Computed values

With PBE+D3(BJ), we obtain for ZrSSe (space group P3m1) an a-axis length of 3.686 angstrom, a c-axis length of 5.886 angstrom, a density of 4.850 g/cc, a mean NN distance of 2.598 angstrom and a mean layer spacing of 5.886 angstrom.

With rev-vdW-DF2, we obtain for Ge substituting for Al in AlB3N4 (space group Pm) (1 in 4) a ΔE_sub of 4.09 eV.

With r2SCAN+rVV10, we obtain for a two-dimensional crystal of WMoSeTe₃ (space group Pm, monoclinic) (layer number N = 1) a calculated VBM–CBM gap of 1.23 eV.

Calculations on Ge2SiN4 (space group R3m) with DFT (PBEsol) yield an a-axis length of 5.709 angstrom and a c-axis length of 13.97 angstrom.

Calculations on the (001) surface of MgC2 (space group I4/mmm) (8.4 Å film) with r2SCAN meta-GGA yield an EA of 4.10 eV.

With MACE-MPA-0 (machine-learned potential), we obtain for YAl5N6 (space group C2/m) an isotropic shear modulus μ (Hill approximation) of 138.5 GPa, an E_VRH of 343.8 GPa, a polycrystalline Poisson's ratio ν (Hill average) of 0.241, a longitudinal sound speed in the polycrystalline material of 9.557 km s⁻¹, a polycrystalline shear wave velocity of 5.582 km s⁻¹ and a θ_D from elastic constants of 867.7 K.

With WC, we obtain for a (110) slab of B2 CoSi (thickness t = 11.7 Å) a magnetic moment per atom of 0.20 μ_B/atom.

Calculations on a two-dimensional crystal of Pb₄SO₃ with SCAN yield an EA of 2.60 eV.